DFT results

formula; system; method; result
free pair of neutral scandium and bromine atoms; in the lowest electronic state located; scalar-relativistic r²SCAN; "highest occupied orbital energy (1.2 Å apart) -2.89 eV; highest occupied orbital energy (1.3 Å apart) -3.31 eV; highest occupied orbital energy (1.4 Å apart) -3.74 eV; highest occupied orbital energy (1.5 Å apart) -3.67 eV; highest occupied orbital energy (1.6 Å apart) -3.67 eV; highest occupied orbital energy (1.8 Å apart) -3.78 eV"
free pair of neutral indium and mercury atoms; in the lowest electronic state located; scalar-relativistic r²SCAN; "highest occupied orbital energy (0.9 Å apart) -6.19 eV; highest occupied orbital energy (1 Å apart) -6.41 eV; highest occupied orbital energy (1.1 Å apart) -5.55 eV; highest occupied orbital energy (1.2 Å apart) -4.54 eV; highest occupied orbital energy (1.3 Å apart) -5.37 eV; highest occupied orbital energy (1.4 Å apart) -4.97 eV"
an isolated pair of neutral Co and Tl atoms; lowest electronic state found; scalar-relativistic r²SCAN; "highest occupied orbital energy (0.35 Å apart) -2.64 eV; highest occupied orbital energy (0.4 Å apart) -2.77 eV; highest occupied orbital energy (0.45 Å apart) -3.52 eV; highest occupied orbital energy (0.5 Å apart) -4.83 eV; highest occupied orbital energy (0.6 Å apart) -4.98 eV; highest occupied orbital energy (0.7 Å apart) -4.66 eV"
free pair of neutral aluminum and selenium atoms; in the lowest electronic state located; scalar-relativistic r²SCAN; highest occupied orbital energy (2 Å apart) -6.36 eV
free pair of neutral nickel and arsenic atoms; in the lowest electronic state located; scalar-relativistic r²SCAN; "highest occupied orbital energy (0.6 Å apart) -4.75 eV; highest occupied orbital energy (0.7 Å apart) -6.27 eV; highest occupied orbital energy (0.8 Å apart) -6.60 eV; highest occupied orbital energy (0.9 Å apart) -5.19 eV; highest occupied orbital energy (1 Å apart) -4.99 eV; highest occupied orbital energy (1.1 Å apart) -5.43 eV"
free pair of neutral vanadium and hafnium atoms; in the lowest electronic state located; scalar-relativistic r²SCAN; "highest occupied orbital energy (1.3 Å apart) -2.94 eV; highest occupied orbital energy (1.4 Å apart) -2.49 eV; highest occupied orbital energy (1.5 Å apart) -3.12 eV; highest occupied orbital energy (1.6 Å apart) -3.48 eV; highest occupied orbital energy (1.8 Å apart) -3.32 eV; highest occupied orbital energy (2 Å apart) -3.09 eV"
an isolated pair of neutral Ga and Pt atoms; lowest electronic state found; scalar-relativistic r²SCAN; "highest occupied orbital energy (0.8 Å apart) -3.85 eV; highest occupied orbital energy (0.9 Å apart) -4.16 eV; highest occupied orbital energy (1 Å apart) -4.16 eV; highest occupied orbital energy (1.1 Å apart) -3.51 eV; highest occupied orbital energy (1.2 Å apart) -4.30 eV; highest occupied orbital energy (1.3 Å apart) -4.56 eV"
free pair of neutral neon and zinc atoms; in the lowest electronic state located; scalar-relativistic r²SCAN; "highest occupied orbital energy (1.6 Å apart) -4.96 eV; highest occupied orbital energy (1.8 Å apart) -5.28 eV; highest occupied orbital energy (2 Å apart) -5.54 eV; highest occupied orbital energy (2.2 Å apart) -5.75 eV; highest occupied orbital energy (2.4 Å apart) -5.90 eV; highest occupied orbital energy (2.6 Å apart) -6.01 eV"
free pair of neutral sodium and zirconium atoms; in the lowest electronic state located; scalar-relativistic r²SCAN; "highest occupied orbital energy (1.8 Å apart) -3.55 eV; highest occupied orbital energy (2 Å apart) -3.50 eV; highest occupied orbital energy (2.2 Å apart) -3.38 eV; highest occupied orbital energy (2.4 Å apart) -3.23 eV; highest occupied orbital energy (2.6 Å apart) -3.10 eV; highest occupied orbital energy (2.8 Å apart) -2.99 eV"
free pair of neutral germanium and gold atoms; in the lowest electronic state located; scalar-relativistic r²SCAN; "highest occupied orbital energy (1.4 Å apart) -4.40 eV; highest occupied orbital energy (1.5 Å apart) -4.32 eV; highest occupied orbital energy (1.6 Å apart) -4.28 eV; highest occupied orbital energy (1.8 Å apart) -4.26 eV; highest occupied orbital energy (2 Å apart) -4.32 eV; highest occupied orbital energy (2.2 Å apart) -4.42 eV"
free pair of neutral magnesium and technetium atoms; in the lowest electronic state located; scalar-relativistic r²SCAN; "highest occupied orbital energy (0.2 Å apart) -3.23 eV; highest occupied orbital energy (0.25 Å apart) -2.90 eV; highest occupied orbital energy (0.3 Å apart) -3.04 eV; highest occupied orbital energy (0.35 Å apart) -3.33 eV; highest occupied orbital energy (0.4 Å apart) -3.72 eV; highest occupied orbital energy (0.45 Å apart) -4.61 eV"
free pair of neutral potassium and copper atoms; in the lowest electronic state located; scalar-relativistic r²SCAN; "highest occupied orbital energy (0.2 Å apart) -4.18 eV; highest occupied orbital energy (0.25 Å apart) -5.42 eV; highest occupied orbital energy (0.3 Å apart) -4.90 eV; highest occupied orbital energy (0.35 Å apart) -4.48 eV; highest occupied orbital energy (0.4 Å apart) -4.25 eV; highest occupied orbital energy (0.45 Å apart) -4.55 eV"
free pair of neutral potassium and strontium atoms; in the lowest electronic state located; scalar-relativistic r²SCAN; "highest occupied orbital energy (2 Å apart) -1.69 eV; highest occupied orbital energy (2.2 Å apart) -2.07 eV; highest occupied orbital energy (2.4 Å apart) -2.24 eV; highest occupied orbital energy (2.6 Å apart) -2.27 eV; highest occupied orbital energy (2.8 Å apart) -2.21 eV; highest occupied orbital energy (3 Å apart) -2.12 eV"
free pair of neutral potassium and palladium atoms; in the lowest electronic state located; scalar-relativistic r²SCAN; "highest occupied orbital energy (0.25 Å apart) -6.90 eV; highest occupied orbital energy (0.3 Å apart) -6.79 eV; highest occupied orbital energy (0.35 Å apart) -6.78 eV; highest occupied orbital energy (0.4 Å apart) -5.21 eV; highest occupied orbital energy (0.45 Å apart) -2.15 eV; highest occupied orbital energy (0.5 Å apart) -2.13 eV"
free pair of neutral vanadium and yttrium atoms; in the lowest electronic state located; scalar-relativistic r²SCAN; "highest occupied orbital energy (1.2 Å apart) -3.89 eV; highest occupied orbital energy (1.3 Å apart) -3.53 eV; highest occupied orbital energy (1.4 Å apart) -3.18 eV; highest occupied orbital energy (1.5 Å apart) -2.82 eV; highest occupied orbital energy (1.6 Å apart) -2.63 eV; highest occupied orbital energy (1.8 Å apart) -3.24 eV"
free pair of neutral helium and yttrium atoms; in the lowest electronic state located; scalar-relativistic r²SCAN; "highest occupied orbital energy (0.07 Å apart) -4.21 eV; highest occupied orbital energy (0.1 Å apart) -4.03 eV; highest occupied orbital energy (0.125 Å apart) -3.94 eV; highest occupied orbital energy (0.15 Å apart) -4.06 eV; highest occupied orbital energy (0.2 Å apart) -3.91 eV; highest occupied orbital energy (0.25 Å apart) -3.90 eV"